Computed values

tetragonal TiAu$_{2}$ [I4/mmm]; r2SCAN+rVV10; D(E) averaged from about 0.2 eV below to about 0.2 eV above E$_{F}$ 0.447 states/eV per atom; mean Fermi velocity ⟨v$_{F}$⟩ 3.297 10⁵ m/s; spin polarisation in the vicinity of the Fermi level 45.19 %; largest on-site spin moment 0.449 μB